rev-vdW-DF2 gives Na2 Ni1 O2 in No. 166 (in the Ag2NiO2 lattice) a magnetic moment of 0.23 Bohr magnetons per atom.
r²SCAN gives Ba1 Ni2 O7 Pb2 in No. 139 (remark: not the ground state) a magnetic moment of 0.33 Bohr magnetons per atom.
PBEsol+SOC gives Mn1 Ni1 O2 in No. 65 (at 12 GPa) a magnetic moment of 1.07 Bohr magnetons per atom.
rVV10 gives VS2 in R-3m a magnetic moment of 0.18 Bohr magnetons per atom.
HSE predicts that Fe1 Ge1 Mn2 in No. 216 has a magnetic moment of 2.81 Bohr magnetons per atom.
GGA-PBEsol gives As2 Cr3 O2 Sr2 in No. 119 (under biaxial strain of -3% in the (001) plane, other dimensions fixed) a magnetic moment of 0.37 Bohr magnetons per atom.
LDA predicts that Ba1 F6 Ir1 in No. 166 (under biaxial strain of -1.5% in the (11-20) plane) has a magnetic moment of 0.12 Bohr magnetons per atom.
r2SCAN-L predicts that D03 Fe3Ga in Fm-3m has a magnetic moment of 1.70 Bohr magnetons per atom.